According to r2SCAN+rVV10, TiF₄ adsorbed on the hydroxylated monoclinic HfO₂ (-111) surface (2.3 terminal OH/nm² and 2.3 bridging OH/nm²) (undissociated, 0.76 molecules/nm²) (remark: distant slab atoms move, so it may depend on the cell's size) has a shortest bond from adsorbate F to surface Hf of 2.13 Å, a shortest bond from adsorbate Ti to surface O of 2.00 Å, a shortest hydrogen bond (O-H···F, from the surface's H to the acceptor) of 1.74 Å and a largest change in Ti-F bond length on adsorption of 0.211 Å.